Simulation summary

Co2CrGa (space group Fm-3m), (110) surface, ending in Co2CrGa over Co2CrGa
functional: r²SCAN
Δz of surface Cr (positive away from the slab center): -0.06 Å
Δz of surface Ga (positive away from the slab center): -0.01 Å
Δz of surface Co (positive away from the slab center): 0.04 Å

ε-diiron nitride, (11$\bar{2}$1) face, half a plane of N termination above 3 Fe
functional: r²SCAN
Δz of surface N (positive away from the slab center): -0.31 Å

Pt$_3$RhNb$_4$ (space group C2/m, no. 12), (112) face, Pt3RhNb4 termination above Pt3RhNb4
functional: r²SCAN
Δz of surface Nb (positive away from the slab center): -0.06 Å
Δz of surface Pt (positive away from the slab center): -0.03 Å
Δz of surface Rh (positive away from the slab center): -0.09 Å

InZnON (space group Pmc2$_1$, no. 26), (010) face, InO termination above ZnN
functional: r²SCAN
Δz of surface In (positive away from the slab center): -0.27 Å
Δz of surface O (positive away from the slab center): -0.09 Å

Ca9Sn3O2 (space group P-3m1), (10-10) surface, ending in half a plane of Ca over CaSnO, 2 Ca and CaSn
functional: r²SCAN
Δz of surface Ca (positive away from the slab center): 0.10 Å

Al$_{18}$Mo$_2$Mg$_3$ (space group Fd$\bar{3}$m, no. 227), (110) face, half a plane of Al termination above half a plane of MgMo, 2 Al, 2 Al, half a plane of Al and Mg$_2$MoAl$_4$
functional: r²SCAN
Δz of surface Al (positive away from the slab center): -0.23 Å

Sn$_2$Ni$_2$La (space group I4/mmm, no. 139), (101) face, half a plane of La termination above Ni
functional: r²SCAN
Δz of surface La (positive away from the slab center): -0.37 Å

Ca2Zn3Si (space group Fmmm), (111) surface, ending in ZnSi over 2 Ca
functional: r²SCAN
Δz of surface Si (positive away from the slab center): -0.14 Å
Δz of surface Zn (positive away from the slab center): -0.29 Å

Zn$_5$PdY$_6$ (space group Immm, no. 71), (001) face, Y$_2$Zn$_2$ termination above Y$_2$PdZn
functional: r²SCAN
Δz of surface Y (positive away from the slab center): 0.04 Å
Δz of surface Zn (positive away from the slab center): -0.16 Å

Pd$_4$Nb$_5$P$_4$ (space group I4/m, no. 87), (110) face, Pd termination above NbP
functional: r²SCAN
Δz of surface Pd (positive away from the slab center): -0.14 Å

CdAg$_2$GeS$_4$ (space group Pmn2$_1$, no. 31), (110) face, Cd termination above S
functional: r²SCAN
Δz of surface Cd (positive away from the slab center): -0.73 Å

VMg$_4$O$_5$ (space group I4/m, no. 87), (110) face, half a plane of VO termination above MgO
functional: r2SCAN+U
Δz of surface V (positive away from the slab center): 0.01 Å
Δz of surface O (positive away from the slab center): -0.02 Å

Co$_2$YAsN (space group Cmcm, no. 63), (001) face, half a plane of YAs termination above Co
functional: r²SCAN
Δz of surface Y (positive away from the slab center): -0.16 Å
Δz of surface As (positive away from the slab center): 0.22 Å

Pt$_3$Ni (space group I4/mmm, no. 139), (112) face, Pt3Ni termination above Pt3Ni
functional: r²SCAN
Δz of surface Ni (positive away from the slab center): -0.05 Å
Δz of surface Pt (positive away from the slab center): 0.00 Å

ZnBa$_2$AsN (space group P2$_1$/m, no. 11), (10$\bar{1}$) face, As termination above Ba
functional: r2SCAN+rVV10
Δz of surface As (positive away from the slab center): -0.38 Å

Y$_3$Si (space group Pnma, no. 62), (001) face, Si termination above Y
functional: r²SCAN
Δz of surface Si (positive away from the slab center): -0.50 Å

Ba$_4$P$_2$O (space group I4/mmm, no. 139), (001) face, Ba termination above P
functional: r2SCAN+rVV10
Δz of surface Ba (positive away from the slab center): 0.03 Å

NaCl-type tin antimonide, (100) face, SnSb termination above SnSb
functional: r2SCAN+rVV10
Δz of surface Sn (positive away from the slab center): -0.13 Å
Δz of surface Sb (positive away from the slab center): -0.01 Å

Zr3TiN4 (space group Pm-3m), (110) surface, ending in half a plane of Zr2N2 over ZrTiN2
functional: r²SCAN
Δz of surface Zr (positive away from the slab center): -0.21 Å
Δz of surface N (positive away from the slab center): -0.13 Å

Au$_2$Sr (space group Imma, no. 74), (001) face, Sr termination above 2 Au
functional: r²SCAN
Δz of surface Sr (positive away from the slab center): -0.32 Å

Ni$_2$Ta (space group I4/mmm, no. 139), (001) face, Ni termination above Ta
functional: r²SCAN
Δz of surface Ni (positive away from the slab center): -0.06 Å

BaAu2Se2 (space group I41/amd), (001) surface, ending in half a plane of Au over Se
functional: r2SCAN+rVV10
Δz of surface Au (positive away from the slab center): -2.11 Å

FePtSbO6 (space group P-31c), (10-12) surface, ending in 2 O over 2 O and PtSb
functional: r2SCAN+U
Δz of surface O (positive away from the slab center): 0.02 Å

monoclinic potassium holmium double tungstate, (001) face, O termination above O and O
functional: r²SCAN
Δz of surface O (positive away from the slab center): 0.29 Å